Sc10Ag8SnSi (I4/mmm) by hybrid DFT (HSE06) → V/N 20.2 Å³ per atom
orthorhombic Al₂MnWO₈ (#65) by DFT (r2SCAN) → V/N 9.6 Å³ per atom
Sc2PAs (P63/mmc) by DFT-PBEsol → V/N 19.3 Å³ per atom
CoPt8 (I4/mmm) by CHGNet 0.3.0 (machine-learned potential) → V/N 15.3 Å³ per atom
tetragonal TiVS₄ (#109) by MACE-MPA-0 (machine-learned potential) → V/N 18.4 Å³ per atom
perovskite ZnGeO₃ (#62) by PET-OMAD-S (machine-learned potential) → V/N 9.3 Å³ per atom
trigonal Ba₂SrPb₂Nb₄O₁₅ (#156) by DFT-PBEsol → V/N 13.7 Å³ per atom
FeCo2Pd2 (Cm) by EAM (force field) (remark: doubtful) → V/N 12.9 Å³ per atom